According to M06, Ge₃N₄ (I4̄3d) has a theoretical bandgap of 4.22 eV.
At the HSE level, a neutral missing arsenic atom (v_As) (site 2 of 3) in Ga₃Al₄As₇ (gallium aluminum arsenide) (R3) (vs. pure elements, 28 atoms/cell) (remark: doubtful: it includes the strain energy of another functional's geometry) shows a defect formation enthalpy ΔH_f of 4.41 eV.
According to GGA-PBEsol, δ-Ni2Al3 (P-3m1) has an average volume per atom of 13.5 A^3/atom.
According to r²SCAN+rVV10, chlorine on the oxygen site (Cl_O) (site 2 of 3) in K₆Fe₂O₅ (potassium iron oxide) (Cm) (on 1 of 10 sublattice sites) has a M_tot per cell of 1 μB and a largest atomic spin magnetic moment of 3.309 μB.